Calculated properties

At the HSE06 level, interstitial O in Al4Sb3As (P-43m) (an ordered alloy) shows a d_min(O–Al), q = +1 of 1.80 Å, a d_min(O–Al), q = 0 of 1.78 Å and a d_min(O–Al), q = -2 of 1.86 Å.